- Mg2AsI [R3m], +1.5% uniaxial strain along [11-20]: SCAN strain energy 0.900 meV per atom, σ_uniaxial (tensile > 0) 0.623 GPa
- Al11W2Ti3 [P4mm], [110] axis strained by -2.4%, remaining dimensions unchanged: EAM (force field) strain energy 4.799 meV per atom, σ_uniaxial (tensile > 0) -4.125 GPa